DFT results

| Formula | Space group | Theory | Remark | Result |
|---|---|---|---|---|
| CsAuS2 | P4/mbm | r2SCAN+rVV10 | - | electron effective mass in the ab plane 1.8 m0; effective mass of electrons along the crystallographic c axis 0.29 m0 |
| Ba2InSb2 | Cmc2_1 | r2SCAN+rVV10 | - | spectral extent of optical hyperbolicity 0.24 eV; mean imaginary part of the interband dielectric function from 800 to 2500 nm 6.0 |
| ZrGeTeSe3 | Cmc2_1 | HSE06 | - | computed minimum vertical gap between the valence and conduction bands 1.02 eV; computed electronic band gap Eg with SOC included 0.81 eV; computed minimum direct band gap with spin-orbit coupling 0.92 eV |
| LaFe4Si4 | I4/m | r2SCAN | - | ρ × λ (worst axis) 33.9 ×10⁻¹⁶ Ω m² |
| SrRhGa2 | Pnma | r2SCAN | - | distance between nearest gallium atoms 2.58 Å; closest Rh–Ga contact distance 2.59 Å; closest Sr–Rh contact distance 2.96 Å |
| CaGa2SiN4 | I-42m | r2SCAN | - | shear modulus 76.3 GPa; modulus of elasticity in tension 198 GPa; Poisson's ratio σ 0.30; calculated density 4.68 g/cm³; hydrostatic bulk modulus 143 GPa; Ranganathan–Ostoja-Starzewski anisotropy index 3.7 |
| CaSn3S4 | Pm | r2SCAN+rVV10 | - | hole mass along the b-axis 0.15 m0; hole eff. mass (13° from bc-plane normal) 0.17 m0; hole band mass in a direction inclined at 13° to [001] 0.63 m0 |
| Ba8As4OF2 | I4/mmm | r2SCAN+rVV10 | - | band gap pressure coefficient -28.9 meV/GPa; computed volumetric deformation potential of the energy gap 1.29 eV; computed logarithmic volume derivative of the minimum direct bandgap 1.29 eV; hydrostatic bulk modulus 44.6 GPa |
| Sc3Mg2In3 | Immm | r2SCAN | - | volume per atom 22.4 Å³ per atom |
| SrCuCrSe3 | P2_1/m | r2SCAN | - | 44 component of the elastic stiffness tensor in Voigt notation 32.7 GPa; 55 component of the elastic stiffness tensor in Voigt notation 26.8 GPa; 66 component of the elastic stiffness tensor in Voigt notation 45.2 GPa; 15 component of the elastic stiffness tensor in Voigt notation -8.3 GPa; 25 component of the elastic stiffness tensor in Voigt notation -3.0 GPa; 35 component of the elastic stiffness tensor in Voigt notation 8.9 GPa |
| Hf2Se3 | Cc | r2SCAN | - | plasma energy 3.02 eV; square root of the mean-square Fermi velocity 4.30 ×10⁵ m/s; product of electrical resistivity ρ and carrier mean free path λ 23.8 ×10⁻¹⁶ Ω m²; minimum unscreened plasma frequency 1.16 eV; highest plasma frequency ωp in any direction 3.70 eV; figure of merit ρλ along the optimal transport axis 16.6 ×10⁻¹⁶ Ω m² |
| HfSn2 | Cmcm | r2SCAN | - | principal EFG component Vzz at the Hf site -2.03 ×10²¹ V/m²; EFG asymmetry parameter η at the Hf site 0.52; Hf NQCC (absolute value) 165 MHz; highest pure quadrupole resonance frequency of hafnium 34.4 MHz |
| Nd3Tb(PO4)4 | Cm | r2SCAN shifted to the HSE06 gap | 4f levels left out | lowest photon energy with direct absorption coefficient α_dir ≥ 1 μm⁻¹ 7.54 eV; computed absorption edge offset above Eg 0.11 eV; lowest photon energy with direct absorption coefficient α_dir ≥ 10 μm⁻¹ 7.84 eV; α_direct at λ = 589 nm 0.00 per μm; theoretical maximum power conversion efficiency of a 0.5 μm thick solar cell from direct absorption 0.0 % |
| Mn2Ga2Sn | C2/m | r2SCAN | - | electronic DOS at the Fermi energy 0.34 per eV per atom |
| AlW3O8 | P-1 | r2SCAN+U shifted to the HSE06 gap | - | computed absorption edge offset above Eg 0.35 eV; lowest photon energy with direct absorption coefficient α_dir ≥ 10 μm⁻¹ 2.08 eV; α_direct at λ = 589 nm 11 per μm; theoretical maximum power conversion efficiency of a 0.5 μm thick solar cell from direct absorption 21.1 % |
| U2Fe12P7 | P-6 | r2SCAN | - | barycentre of the filled part of the P 3p band referenced to the Fermi energy -5.35 eV |